Calculated properties

AM05 run on tetragonal Hf2NiAg3(110) surface (No. 99), 9.7 Å thick finished: magnetic moment = 0.00 Bohr magnetons per atom
GGA-PBEsol run on Sc2FeCo3, (10-10) surface slab, roughly 8 angstroms thick, using the ordered phase's crystallographic axes finished: magnetic moment = 0.78 Bohr magnetons per atom
BLYP run on CoNi2Al2, (001) film, about 7 Å thick (on the ordered crystal's own axes), with Cu for the outermost Ni finished: magnetic moment = 0.04 Bohr magnetons per atom
HSE06+D3(BJ) run on monoclinic V2Pt3Se5Te5 (No. 8), 2D sheet, thickness 1 layer finished: magnetic moment = 0.17 Bohr magnetons per atom
r2SCAN meta-GGA run on V3Ru2Fe2, (0001) film, about 12 Å thick (on the ordered crystal's own axes), with Co for the outermost Fe (remark: doubtful) finished: magnetic moment = 0.13 Bohr magnetons per atom
r2SCAN meta-GGA run on monoclinic Mn4PAs3 (No. 6) (remark: doubtful) finished: magnetic moment = 1.79 Bohr magnetons per atom
GGA-PBEsol run on monoclinic Mn2Ni4Zn3(001) surface (No. 12), 22.1 Å thick finished: magnetic moment = 0.83 Bohr magnetons per atom
GGA-PBEsol run on rhombohedral AuCoS2(10-10) surface (No. 166), 3.8 Å thick finished: magnetic moment = 0.04 Bohr magnetons per atom
r²SCAN+SOC run on Heusler ErAg2In finished: magnetic moment = 0.70 Bohr magnetons per atom
BEEF-vdW run on tetragonal TaMnPt2 (No. 139) finished: magnetic moment = 0.69 Bohr magnetons per atom
GGA-PBEsol run on Fe4Ni, (10-11) surface slab, film thickness ~8 Å, {733}-oriented with respect to the parent cubic axes, Ru in place of the outermost Fe finished: magnetic moment = 1.86 Bohr magnetons per atom
HSE06 hybrid DFT run on cubic ScHfRhCo(110) surface (No. 216), 11.2 Å thick finished: magnetic moment = 0.17 Bohr magnetons per atom